First-principles data

Rb3TeO3F3 in R3, rhombohedral; DFT (r2SCAN); electrons per atom (filled shells, O 2p): 5.1; band centre from the valence band top (filled shells, O 2p): -1.05 eV; electrons per atom (filled shells, F 2p): 5.7; band centre from the valence band top (filled shells, F 2p): -3.80 eV
Zr5Ge3 in P63/mcm, hexagonal; DFT (r2SCAN); interband ε2 (0.5 eV): 46; interband ε2 (0.75 eV): 33; interband ε2 (1 eV): 23; interband ε2 (1.25 eV): 21; interband ε2 (1.5 eV): 22; interband ε2 (2 eV): 21
CuPt4La2Sb3 in P-4m2, tetragonal; DFT (r2SCAN); volume: 21.7 Å³ per atom
CoCaB in P4/nmm, tetragonal; r2SCAN+rVV10; states at the Fermi level: 0.18 per eV per atom
MoW2Ti3B4 in Amm2, orthorhombic; DFT (r2SCAN); volume: 11.3 Å³ per atom
Zn2AgSr2 in C2/m, monoclinic; DFT (r2SCAN); computed band gap: 0.00 eV
C15H16N2O in Cc; r2SCAN + SOC; r2SCAN gap with the coupling: 3.34 eV
CaZn2TcN4 in Pmn21; r2SCAN shifted to the HSE06 gap; refractive index at long wavelengths: 2.89; electronic permittivity: 8.37; refractive index at 589 nm: 2.21; birefringence at long wavelengths: 0.116; birefringence at 589 nm: 0.799; onset of direct absorption at 1 per μm: 1.51 eV
IrCoLa in C2/m, monoclinic; DFT (r2SCAN); elastic constant (C46): 12.5 GPa
Cs2RbSn2I7 in I4/mmm; r2SCAN+rVV10; nearest neighbours (Sn–I): 3.07 Å; nearest neighbours (Cs–I): 3.78 Å; nearest neighbours (Rb–I): 4.24 Å
Au2YLaSi2 in P-3m1, trigonal; DFT (r2SCAN); electrons per atom (filled shells, La 5d): 2.1; band centre from the Fermi level (filled shells, La 5d): -2.66 eV; electrons per atom (filled shells, La 4f): 0.2; band centre from the Fermi level (filled shells, La 4f): -1.94 eV; electrons per atom (filled shells, Y 4d): 2.0; band centre from the Fermi level (filled shells, Y 4d): -2.97 eV
RbAgZrSe3 in P21/m; r2SCAN+rVV10; electron mass (along b): 0.39 m_e; electron mass (at 4° from the normal to the bc plane): 1.3 m_e; electron mass (at 4° from c): 3.5 m_e
Bi4SnIn2Ba2 in C2/m, monoclinic; r2SCAN+rVV10; plasma frequency: 3.49 eV; rms Fermi velocity: 6.26 ×10⁵ m/s; resistivity times mean free path: 27.7 ×10⁻¹⁶ Ω m²; lowest plasma frequency: 1.90 eV; highest plasma frequency: 4.56 eV; resistivity times mean free path along best axis: 16.5 ×10⁻¹⁶ Ω m²
NpNaKCl6 in P-31c, trigonal; r2SCAN+rVV10; hole mass (along c): 18 m_e
Li2RbBr2Cl in Cmcm, orthorhombic; r2SCAN+rVV10; mean Bader charge (Rb): 0.87 e; mean Bader charge (Li): 0.89 e; mean Bader charge (Br): -0.87 e; mean Bader charge (Cl): -0.91 e
Ba5Ga2Al3Pb in P-6m2; DFT (r2SCAN); field gradient Vzz (Ga): -2.37 ×10²¹ V/m²; field gradient's asymmetry (Ga): 0.00; quadrupole coupling size (Ga): 9.81 MHz; highest NQR line (Ga): 4.91 MHz; field gradient Vzz (Al): -1.12 ×10²¹ V/m²; field gradient's asymmetry (Al): 0.58